Computed values

Compound  System  Functional  ¹⁷O Fermi contact term [MHz]  Anisotropic ¹⁷O hyperfine coupling constant b (A∥ = a + 2b) [MHz]  Quadrupolar coupling constant χ of oxygen-17 [MHz]  Local spin population from Voronoi analysis [electrons]
m-hafnium(IV) oxide  yttrium incorporated on the hafnium sublattice neighboring tin incorporated on the hafnium sublattice (YHf–SnHf), charge 0, spin 1/2, about C1 symmetry, nucleus: O with 3 Hf at 2.04 to 2.13 Å, 2.77 Å from the atom with the most spin  PBEsol on HSE06 geometries  -2.05  -5.77  0.65  0.035